Calculated properties

Task: estimate the vdW-DF result for a neutral Mo vacancy in WMoSSe3 (space group P3m1) (24-atom cell, chemical potentials of the pure elements) (remark: doubtful: it includes the strain energy of another functional's geometry).
Answer: formation energy E_f 4.84 eV